DFT results

Task: estimate the DD-PBE0 on r2SCAN geometries result for Sn interstitial in amorphous SiOCN with an H content of 11% (charge 0, mean over cells' lowest sites) (remark: not checked against measurements; the glass is a bond-switching model).
Answer: solution energy referenced to the isolated Sn atom -1.62 eV

Task: estimate the HSE06 on r2SCAN geometries result for an extra Ni atom in hydrogenated amorphous silicon carbide (SiC:H) with 42% H (charge +2, Fermi level at mid-gap, mean over cells' lowest sites) (remark: not checked against measurements; the glass is a bond-switching model).
Answer: solution energy referenced to the isolated Ni atom 0.32 eV

Task: estimate the DFT-r2SCAN result for an extra Sn atom in amorphous HfO2 (charge +1, Fermi level at mid-gap, mean over cells' lowest sites) (remark: not checked against measurements; a learned potential made the glass; an electronic state is unsure; the glass settled further in some cells).
Answer: E_sol vs. bulk Sn 1.57 eV and solution energy referenced to the isolated Sn atom -1.56 eV

Task: estimate the r2SCAN+rVV10 on rescaled r2SCAN geometries result for one C atom captured by the Ru monovacancy in Ru2Al3 (I4/mmm, #139) (C next to 4 Ru and 1 Al, one Al atom moved from its own site to a site of Ru, including the vacancy's formation, C taken from CH4 with release of H2, removed Ru referred to the pure element) (remark: not checked against measurements).
Answer: solution energy E_sol excluding zero-point energy 5.07 eV and E_sol incl. r2SCAN ZPE 4.50 eV

Q: What does RPBE on r2SCAN geometries give for Be on the Si site (Be_Si) in Pd2Si (P-62m, #189) (the lowest of the inequivalent sites, rich limits set by the pure elements or spontaneous vacancies, ignoring other compounds) (remark: not checked against measurements)?
A: The Be impurity formation energy in the Pd-rich limit, referenced to bulk Be is -1.34 eV and the Be impurity formation energy in the Si-rich limit, referenced to bulk Be is 0.65 eV.

Q: What does DFT-r2SCAN give for interstitial Ir in Ti5Si3 (P63/mcm) (remark: not checked against measurements)?
A: The E_sol(Ir) vs. bulk Ir is 0.49 eV.

Task: estimate the optB86b-vdW on r2SCAN geometries result for Cd on Ir's site in IrSi (Pnma) (remark: not checked against measurements).
Answer: heat of solution of cadmium (references: bulk Cd and bulk Ir) 1.62 eV

Q: What does PBEsol on r2SCAN geometries give for Li in an interstitial position (Li_i) in NbSi2 (P6222, #180) (remark: not checked against measurements)?
A: The E_sol(Li) vs. bulk Li is 2.39 eV.

Q: What does PBEsol on r2SCAN geometries give for In on the C site (In_C) in Ta2C (P-3m1, #164) (rich limits set by the pure elements or spontaneous vacancies, ignoring other compounds) (remark: not checked against measurements)?
A: The In impurity formation energy in the Ta-rich limit, referenced to bulk In is 7.50 eV and the In impurity formation energy in the C-rich limit, referenced to bulk In is 9.50 eV.

Task: estimate the RPBE on r2SCAN geometries result for sodium interstitial in amorphous WSi2 (relaxed from the largest voids, mean over sites) (remark: not checked against measurements; a learned potential made the glass).
Answer: E_sol vs. bulk Na 1.01 eV

Task: estimate the PBEsol on rescaled r2SCAN geometries result for one I atom captured by the Ti monovacancy in TiAlN2 (I41/amd, #141) (I next to 6 N and 3 Ti, one Al atom moved from its own site to a site of Ti, including the vacancy's formation, I taken from I2 gas, removed Ti referred to the pure element) (remark: not checked against measurements).
Answer: solution energy E_sol excluding zero-point energy 11.73 eV and E_sol incl. r2SCAN ZPE 11.76 eV

Q: What does r2SCAN+rVV10 give for one HCl molecule in SiO2 glass of ordinary density modelled by the bond-switching method (at one cell's lowest site, centred 3.26 Å from the nearest atom of the undisturbed glass, closest contact H to O 2.01 Å) (remark: not checked against measurements; the glass is a bond-switching model)?
A: The incorporation energy relative to the isolated gas species (negative if bound) is -0.46 eV and the change in zero-point energy on dissolution is 0.05 eV.

Task: estimate the DFT-r2SCAN result for Ca on the Si site (Ca_Si) in Ni3Si (Pm-3m, #221) (rich limits set by the pure elements or spontaneous vacancies, ignoring other compounds) (remark: not checked against measurements).
Answer: Ca impurity formation energy in the Ni-rich limit, referenced to bulk Ca 1.63 eV and Ca impurity formation energy in the Si-rich limit, referenced to bulk Ca 3.37 eV

Q: What does r2SCAN+rVV10 give for one He atom in a-As2Se3 (at one cell's lowest site, centred 3.1 Å from the nearest atom of the undisturbed glass, closest contact He to As 3.20 Å) (remark: not checked against measurements; a learned potential made the glass)?
A: The incorporation energy relative to the isolated gas species (negative if bound) is 0.03 eV and the change in zero-point energy on dissolution is 0.02 eV.

Task: estimate the RPBE on r2SCAN geometries result for Cr on the Ni site (Cr_Ni) in Ni2Al3 (P-3m1, #164) (rich limits set by the pure elements or spontaneous vacancies, ignoring other compounds) (remark: not checked against measurements).
Answer: Cr impurity formation energy in the Ni-rich limit, referenced to bulk Cr 2.32 eV and Cr impurity formation energy in the Al-rich limit, referenced to bulk Cr 0.83 eV

Task: estimate the PBEsol on r2SCAN geometries result for Ru on Al's site in NbAl3 (I4/mmm) (the lowest of the inequivalent sites, rich limits set by the pure elements or spontaneous vacancies, ignoring other compounds) (remark: not checked against measurements).
Answer: Ru impurity formation energy in the Nb-rich limit, referenced to bulk Ru 0.65 eV and Ru impurity formation energy in the Al-rich limit, referenced to bulk Ru 1.22 eV

Q: What does RPBE on r2SCAN geometries give for Pd on the N site (Pd_N) in MoN (Pnma, #62) (rich limits set by the pure elements or spontaneous vacancies, ignoring other compounds) (remark: not checked against measurements; the perfect host can distort, which makes this less sure)?
A: The Pd impurity formation energy in the Mo-rich limit, referenced to bulk Pd is 4.67 eV and the Pd impurity formation energy in the N-rich limit, referenced to bulk Pd is 5.11 eV.

Q: What does PBEsol on r2SCAN geometries give for Ge on the W site (Ge_W) in WC (P-6m2, #187) (remark: not checked against measurements)?
A: The heat of solution of germanium (references: bulk Ge and bulk W) is 5.39 eV.

Task: estimate the PBEsol on rescaled r2SCAN geometries result for C in an interstitial position (C_i) in Zr (P63/mmc, #194) (most stable site, C next to 6 Zr, C taken from CH4 with release of H2) (remark: the same calculation in r2SCAN missed its lab check on heats of solution).
Answer: solution energy E_sol excluding zero-point energy -0.40 eV and E_sol incl. r2SCAN ZPE -0.95 eV

Task: estimate the optB86b-vdW on r2SCAN geometries result for Sb on the N site (Sb_N) in Mo2N (I41/amd, #141) (remark: not checked against measurements; the host's order may not be its lowest; the perfect host can distort, which makes this less sure).
Answer: solution energy of Sb relative to bulk Sb and N2 8.41 eV

Q: What does DFT-r2SCAN give for Co on the Al site (Co_Al) in RhAl (Pm-3m, #221) (rich limits set by the pure elements or spontaneous vacancies, ignoring other compounds) (remark: not checked against measurements)?
A: The Co impurity formation energy in the Rh-rich limit, referenced to bulk Co is -0.15 eV and the Co impurity formation energy in the Al-rich limit, referenced to bulk Co is 1.63 eV.

Q: What does RPBE on rescaled r2SCAN geometries give for interstitial Cl in Ti2AlC (P63/mmc) (most stable site, Cl next to 2 Ti and 3 Al, Cl taken from HCl with release of H2) (remark: not checked against measurements)?
A: The solution energy E_sol excluding zero-point energy is 2.08 eV and the E_sol incl. r2SCAN ZPE is 2.09 eV.

Q: What does RPBE on r2SCAN geometries give for Sb in an interstitial position (Sb_i) in NbB2 (P6/mmm, #191) (remark: not checked against measurements; it pushes an atom of B off its site)?
A: The E_sol(Sb) vs. bulk Sb is 13.41 eV.

Q: What does RPBE on r2SCAN geometries give for potassium interstitial in amorphous Ru50Zr50 (relaxed from the largest voids, mean over sites) (remark: not checked against measurements; a learned potential made the glass)?
A: The E_sol vs. bulk K is 3.96 eV and the E_sol(TS) of the lowest-barrier hop, ref. bulk K is 5.02 eV.